Calculated properties

compound & symmetry & theory & result \\
\hline
TiRhPt & P6$_3$/mmc, no. 194 & DFT (r2SCAN) & average Ti Bader charge 1.58 e; average Rh Bader charge -0.70 e; average Pt Bader charge -0.89 e \\
C$_{24}$H$_{28}$O$_{11}$S$_2$ & C2, no. 5 & r2SCAN+rVV10 & average C Bader charge 0.22 e; average H Bader charge 0.07 e; average O Bader charge -1.26 e; average S Bader charge 3.27 e \\